Calculated properties

- periclase (magnesium oxide), pair made of substitutional gallium on the magnesium site and substitutional lithium on the magnesium site (GaMg–LiMg), charge +1, spin 1/2, about Cs symmetry, nucleus: Ga with 6 O at 1.99 to 2.06 Å, part of the defect, 3.61 Å from the atom with the most spin: PBEsol on HSE06 geometries (remark: HSE06, which gave the structure, may spread the hole too far; the isotropic part lacks core polarization) isotropic hf interaction constant a of ⁶⁹Ga -5.84 MHz, axial hyperfine coupling constant b of ⁶⁹Ga (with A∥ = a + 2b) 0.18 MHz
- amorphous SiO2 with 4.1 OH per nm², band of the symmetric Si-C stretch of CH3 bonded to Si (mixed with the motion of the slab's own bonds; symmetric Si-O stretch of O bonded to two Si; one mode per cell) at the reacting site after the step O-H* + SiMe3(NMe2) → O-SiMe2(NMe2)* + CH4, 1.5 nm² cell: GGA-PBEsol (remark: such values missed their lab check in r2SCAN+rVV10; one small patch, and a learned potential made the glass; the product may have lower forms; less sure, as it couples to atoms that were held) harmonic frequency 705 cm-1
- the reaction Ru(C6H6)(chd)* → Ru(chd)* + C6H6* on Ru(10-11), chd: 1,3-cyclohexadiene: harmonic transition-state theory on rev-vdW-DF2 (remark: this method missed its lab check on barriers; an adsorbate's ring lies on the surface, and has nearly left its metal; the path may rise further; only an estimate, as no saddle converged; further bonds break past the saddle) log10 of the site-normalized backward rate constant in s⁻¹ at unit coverages, 300 °C -20.3
- cubic ordered Mg0.75Cd0.25Te (No. 215), substitutional germanium on the tellurium site (GeTe), atomically ordered alloy: r²SCAN+rVV10 with HSE06 band edges ZPL (h⁺ capture at q = -1) 1.47 eV, relaxation energy E_rel (hole capture, initial charge -1) 0.45 eV, ⟨ħω⟩ (h⁺ capture, initial q = -1) 23 meV, lower bound on the Huang–Rhys factor S for hole capture in charge state -1 19.6, classical NMP hole-capture barrier (initial charge state -1) 0.58 eV, spectral width of the emission at T = 300 K (h⁺ capture, initial q = -1) 0.37 eV
- non-crystalline Ga2O3, Ga atom (bonded to 4 O; to 5 O without the defect; 2.06 Å from the defect) at an O vacancy (charge 0; the missing O was bonded to 4 Ga; nearest metals Ga at 2.0 Å, Ga at 2.1 Å, Ga at 2.3 Å, Ga at 2.3 Å and Ga at 3.1 Å): r²SCAN (remark: such values missed their lab check; a learned potential made the glass; the sign means little, as η is near 1) ⁷¹Ga QCC (C_Q) -20.5 MHz, EFG asymmetry parameter η 0.99
- non-crystalline In–Ga–Zn oxide with [In]:[Ga]:[Zn] = 2:3:1, O atom (bonded to 3 Ga; 3.62 Å from the defect) at an O vacancy holding one H (charge -1; as H on metal; the missing O was bonded to 2 In and 2 Ga; nearest metals Ga at 1.8 Å, In at 2.4 Å, Ga at 2.5 Å, In at 3.1 Å and In at 3.3 Å): LAK on r²SCAN geometries (remark: such values missed their lab check; a learned potential made the glass; it may ionize in a larger cell; metals trap two of the electrons, and in HSE06 such forms are almost never as stable as charge +1) ¹⁷O NMR quadrupolar coupling parameter C_Q 5.80 MHz
- bixbyite indium oxide, pair made of substitutional nitrogen on the oxygen site and substitutional titanium on the indium site (NO–TiIn), charge +3, C1 symmetry, local vibrational mode: the 2nd highest of 2 found about its light atoms, mainly a stretch of Ti-N: PBEsol at r²SCAN's lattice (remark: its lab check passed, but had no case like this; may lie within the host's longitudinal optical band) harmonic vibrational frequency 620 cm-1
- second transition state in the aqueous cleavage of the Si-O bond of Si(CH3)2(OH)-OSi(OH)3 (a cluster model of a low-k organosilicate) by water (helped by NH3), 3 further explicit waters, etchant at 1 mol/L, associative path; at this point: Si-O breaks: ωB97M-V/SMD//B3LYP-D4 Wiberg bond index of the Si–O bond to the leaving group 0.22, IAO charge on the central Si atom 1.67 e, leaving-oxygen IAO charge -1.06 e
- monoclinic ZrO2 (P21/c), Ir on Zr's site, net spin 4 μB at charge +3 and 3 μB at charge +2: HSE (remark: the spin is unsure; from an extrapolated curve; such values missed their lab check) relaxation energy in charge state +3, from the equilibrium geometry of charge state +2 1.02 eV, electron–phonon coupling strength (Huang–Rhys factor) in charge state +3, from the geometry of charge state +2 26
- wurtzite GaN (P63mc), Be on Ga's site next to F on N's site, in its lowest form at each charge: DD-r²SCAN (remark: not checked against measurements) ε(-1/+1) − Ev 3.34 eV, pressure coefficient of ε(+1/-1) − EV -2 meV/GPa, d[EC − ε(+1/-1)]/dP 40 meV/GPa
- amorphous Ga-Zn-O with Ga:Zn = 1:2, O atom (bonded to 2 Ga and 1 Zn; to 2 Ga and 2 Zn without the defect; 3.25 Å from the defect) at an O vacancy (charge +2; the missing O was bonded to 1 Ga and 2 Zn; nearest metals Zn at 1.9 Å, Ga at 2.2 Å, Zn at 2.6 Å, Ga at 3.2 Å and Ga at 3.9 Å): r²SCAN (remark: such values missed their lab check; a learned potential made the glass; includes a lasting rearrangement of the glass) ¹⁷O NMR quadrupolar coupling parameter C_Q 5.60 MHz, EFG asymmetry parameter η 0.68
- β-Si3N4(10-10) after exchange of 3.0 N/nm² for Br at a Br:N ratio of 3:1, starting from the bare surface, reaction N(surface) + 3/2 Br2(g) → 3 Br(surface) + 1/2 N2(g), 1.32 nm^2 surface supercell: rev-vdW-DF2//r²SCAN+rVV10 (remark: not checked against measurements; a rebuilt layer, which a real surface needn't reach; this coverage is unstable against its neighbours, or a lower structure was missed) mean energy change of the reaction on going from zero to this coverage -4.09 eV
- SiH3N(CH3)2* on Mo3Si(110) (Si-terminated) with 17.7 Mo per nm² pre-adsorbed, cell cross-section 1.35 nm^2: r²SCAN+rVV10//rev-vdW-DF2 (remark: the same calculation in rev-vdW-DF2 missed its lab check on clean surfaces; it may split as it lands) energy of adsorption (negative = exothermic) -3.90 eV, ΔE_ads relative to the clean surface (positive = weaker adsorption) -1.44 eV
- diffusion of the Co vacancy along the Σ11 (113)[1-10] symmetric tilt grain boundary in fluorite CoSi2: GGA-PBEsol (remark: not checked against measurements; may depend on the cell's width) diffusion barrier along [33-2] 3.33 eV, lowest-direction migration energy relative to bulk -0.55 eV, migration barrier in the easiest direction minus the bulk's, plus the segregation energy -2.07 eV
- 4H-SiC (P63mc), B on Si's site next to Sc on Si's site, 4H polytype, charge 0, C1 symmetry, local vibrational mode: the highest of 3, mainly a stretch of C-B: r²SCAN (remark: may lie within the host's longitudinal optical band) harmonic vibrational frequency 974 cm-1, harmonic local-mode frequency with boron-10 substituted for the defect's boron-11 atom 994 cm-1
- unmodified cobalt (0001), ordered monolayer of the alkyne C8H6 (R-C≡CH → RCC* + ½ H2, R = phenyl), coverage 4.76 molecules nm⁻², 2 per surface cell: rev-vdW-DF2 (remark: not checked against measurements; uncertain by about 0.2 μB) adsorbate-induced shift in the spin moment of the FM slab -1.9 μB per molecule